1. tetragonal LaNiRhGaSn (P4/nmm, No. 129): r2SCAN mean Bader charge on lanthanum atoms 1.57 e, mean Bader charge on nickel atoms -0.53 e, mean Bader charge on rhodium atoms -1.11 e, mean Bader charge on gallium atoms 0.24 e, mean Bader charge on tin atoms -0.18 e
2. ZrNiAs (P63/mmc): r2SCAN size of the Ni NMR quadrupolar coupling C_Q 5.20 MHz, highest zero-field quadrupole resonance frequency of the Ni nuclei 2.60 MHz, arsenic electric field gradient (V_zz) 2.54 ×10²¹ V/m², (V_xx − V_yy)/V_zz at the As site 0.00, size of the As NMR quadrupolar coupling C_Q 19.1 MHz, highest zero-field quadrupole resonance frequency of the As nuclei 9.55 MHz
3. tetragonal CmTeF (P4/nmm, No. 129): r2SCAN shortest Cm–F bond length 2.58 Å, shortest Cm–Te bond length 3.18 Å
4. tetragonal CsEuBi (P4/nmm, No. 129), recoil-free γ-ray resonance absorption by europium-151: r²SCAN+rVV10 δ_IS (Eu, rel. to EuF₃) -9.7 mm/s, quadrupolar coupling constant at the Eu nucleus 7.47 mm/s, europium electric field gradient (V_zz) 5.94 ×10²¹ V/m², (V_xx − V_yy)/V_zz at the Eu site 0.00
5. trigonal RbGdMo₂O₈ (P3̄m1, No. 164), recoil-free γ-ray resonance absorption by gadolinium-155: r2SCAN Gd Mössbauer isomer shift with respect to a source in SmPd₃ 0.53 mm/s, quadrupolar coupling constant at the Gd nucleus -4.43 mm/s, gadolinium electric field gradient (V_zz) -10.1 ×10²¹ V/m², (V_xx − V_yy)/V_zz at the Gd site 0.00
6. orthorhombic Mg₅PdAu₆ (Immm, No. 71): r2SCAN average imaginary part of the interband relative permittivity (800–2500 nm) 39
7. tetragonal CuAg₂ (I4/mmm, No. 139): r2SCAN ρλ along the worst axis 9.17 ×10⁻¹⁶ Ω m²
8. orthorhombic ordered In₂.₅Ga₀.₅Sn (Pbam, No. 55): r2SCAN volume 25.6 Å^3/atom
9. tetragonal Yb₂SnGe₂ (P4/mbm, No. 127): r2SCAN reflectance at 450 nm 52 %, reflectance at 550 nm 58 %, reflectance at 633 nm 55 %, reflectance at 650 nm 54 %
10. orthorhombic Ti₆MnFe₅ (Cmmm, No. 65): r2SCAN ε_2^inter(0.5 eV) 8.2, ε_2^inter(0.75 eV) 5.0, ε_2^inter(1 eV) 11, ε_2^inter(1.25 eV) 18, ε_2^inter(1.5 eV) 22, ε_2^inter(2 eV) 40
11. tetragonal MgPdZn₂ (I4/mmm, No. 139): r2SCAN L* 83, a* value 1, colour coordinate b* -1, C* (CIELAB color) 2
12. rhombohedral Ta₃W (R3̄m, No. 166): r2SCAN mean Bader charge on tantalum atoms 0.24 e, mean Bader charge on tungsten atoms -0.73 e
13. ZrRu3Ga2 (P-3m1): r2SCAN ε_2^inter(3 eV) 19, ε_2^inter(5 eV) 14
14. tetragonal Ca₅Mg₄Ga (P4/mmm, No. 123): r2SCAN width of the hyperbolic region 0.00 eV, average imaginary part of the interband relative permittivity (800–2500 nm) 14
15. tetragonal MgNiPd₆ (P4/mmm, No. 123): r2SCAN magnetic moment at the Ni site 1.05 μB
16. tetragonal ZnGa₈ (I4/mmm, No. 139): r2SCAN L* 97, a* value 0.00, colour coordinate b* 0.00, C* (CIELAB color) 0.00